compound, space group, case, functional, result
FeCSe3, R-3c, "Sb replacing C (Sb_C), 1-in-6 replacement", PBEsol, density of states within about 0.4 eV of the Fermi level 0.589 states/eV per atom; spin polarisation near the Fermi level -8.53 %; net spin moment of the cell 9.252 μB; largest spin moment on one atom 2.687 μB
FeCoPdNi, Pmmm, -, PBEsol, density of states within about 0.4 eV of the Fermi level 0.795 states/eV per atom; spin polarisation near the Fermi level -56.67 %; largest spin moment on one atom 2.895 μB
Hf6CN5, P-3m1, "O replacing N (O_N) (site 1 of 3), 1-in-15 replacement", PBEsol, density of states within about 0.4 eV of the Fermi level 0.262 states/eV per atom
TaNb3PN3, Pm, -, revTPSS, density of states within about 0.4 eV of the Fermi level 0.146 states/eV per atom
WMoN2, P3m1, "Nb replacing W (Nb_W) (site 2 of 2), 1-in-8 replacement", PBEsol, density of states within about 0.4 eV of the Fermi level 0.408 states/eV per atom
CSi3, P-4m2, -, PBEsol, density of states within about 0.4 eV of the Fermi level 0.152 states/eV per atom
WMoTe4, Pmn21, -, optB88-vdW, density of states within about 0.4 eV of the Fermi level 0.332 states/eV per atom
Nb3W2C2N3, P3m1, "B replacing C (B_C) (site 1 of 2), dopant: B, 25%", revPBE, density of states within about 0.4 eV of the Fermi level 0.254 states/eV per atom
B2 LiHg, -, "Au replacing Hg (Au_Hg), 1-in-16 replacement", SCAN, density of states within about 0.4 eV of the Fermi level 0.297 states/eV per atom
AgFeGa4Se8, P1, "As replacing Se (As_Se) (site 2 of 4), 1-in-16 replacement", PBE, density of states within about 0.4 eV of the Fermi level 0.341 states/eV per atom; spin polarisation near the Fermi level -8.59 %; net spin moment of the cell 7.617 μB; largest spin moment on one atom 3.225 μB
PTaC2, -, ultrathin sheet, PBE, density of states within about 0.4 eV of the Fermi level 0.304 states/eV per atom
rock salt AlAs, Fm-3m, -, LDA, density of states within about 0.4 eV of the Fermi level 0.376 states/eV per atom
Sn2S2SeTe, P3m1, "Bi substituting for Te, under +1% of biaxial strain in the (0001) plane (on the ordered crystal's own axes), 1 in 4", LDA, density of states within about 0.4 eV of the Fermi level 0.400 states/eV per atom
Pd2Si, P-62m, "Al replacing Si (Al_Si) (site 2 of 2), dopant: Al, 11.1%", rev-vdW-DF2, density of states within about 0.4 eV of the Fermi level 0.243 states/eV per atom
NbTaAl6, Cmmm, "Cd replacing Al (Cd_Al) (site 2 of 3), 1-in-24 replacement", r2SCAN, density of states within about 0.4 eV of the Fermi level 0.196 states/eV per atom
InGaTe2, P4/mmm, -, PBE, density of states within about 0.4 eV of the Fermi level 0.443 states/eV per atom
TaNbC2, P-6m2, -, PBE, density of states within about 0.4 eV of the Fermi level 0.420 states/eV per atom; shear modulus (Hill average) 144.1 GPa; Young's modulus (Hill average) 373.9 GPa; elastic constant C11 573.4 GPa; elastic constant C12 182.1 GPa; elastic constant C13 164.0 GPa
ZrTiN2, R-3m, -, optB88-vdW, density of states within about 0.4 eV of the Fermi level 0.394 states/eV per atom
NaTi2O3, P-3m1, "F replacing O (F_O) (6-fold site), dopant: F, 8.33%", PBE, density of states within about 0.4 eV of the Fermi level 0.422 states/eV per atom
TiAs, P63/mmc, -, PBE, density of states within about 0.4 eV of the Fermi level 0.549 states/eV per atom
B27 TiSi, -, "Sc replacing Ti (Sc_Ti), dopant: Sc, 12.5%", RPBE, density of states within about 0.4 eV of the Fermi level 0.458 states/eV per atom
Ti2ZnSn, Pmmm, -, PBEsol, density of states within about 0.4 eV of the Fermi level 0.779 states/eV per atom
Ge2PbC3, P3m1, -, TPSS, density of states within about 0.4 eV of the Fermi level 0.178 states/eV per atom
W3MoTe8, Pm, "neutral vacancy on the Te sublattice (V_Te) (site 8 of 8), cell size N_atoms = 24", PBE+D3(BJ), density of states within about 0.4 eV of the Fermi level 0.359 states/eV per atom